perovskite Ti<sub>3</sub>AlC, tantalum substituting for titanium (Ta<sub>Ti</sub>), 1 out of 24 / r2SCAN meta-GGA / substitution energy: 0.75 eV